{"compound": "amorphous InGaZnO4", "system": "In atom (bonded to 4 O; 2.61 Å from the defect) at interstitial H (charge +1; as a hydroxyl; nearest metals In at 2.4 Å, Zn at 2.5 Å, Zn at 2.6 Å, In at 2.6 Å and Ga at 2.7 Å)", "method": "LAK on r²SCAN geometries", "remark": "such values missed their lab check, which had only other elements; a learned potential made the glass", "¹¹⁵In NMR quadrupolar coupling parameter C_Q [MHz]": -173}